Calculated properties

- reaction Ru(CH2CHCHCH2)(PhEt)* → Ru(cyclo[C(CHCH3)CHCHCHCHCH])(CH2CHCHCH2)* + H* on Ru(0001) precovered with 0.6 PhEt per nm², 1.59 nm² cell, PhEt: ethylbenzene: harmonic transition-state theory on RPBE//rev-vdW-DF2 (remark: a bond is so stretched that an adsorbate may be little more than its pieces; the barrier may be far too high, as the path may not begin at the reactant's lowest pose; may be too fast, as any rise to the separated fragments isn't counted) log10 of the rate constant of the forward reaction in s⁻¹ at 200 °C 1.4, log10 of the rate constant of the forward reaction in s⁻¹ at 300 °C 3.3, log10 of the rate constant of the forward reaction in s⁻¹ at 400 °C 4.6
- surface reaction HCHO(ads) → CH2(ads) + O(ads) on Cp-covered Ir(111) (1.9 Cp nm⁻²), A = 1.61 nm²: harmonic transition-state theory on r2SCAN+rVV10//rev-vdW-DF2 (remark: the same calculation in rev-vdW-DF2 missed its lab check on clean surfaces' barriers; the layer has a lower arrangement that the search missed) log10 of the rate constant of the forward reaction in s⁻¹ at 200 °C 2.2, log10 of the rate constant of the forward reaction in s⁻¹ at 300 °C 4.2, log10 of the rate constant of the forward reaction in s⁻¹ at 400 °C 5.5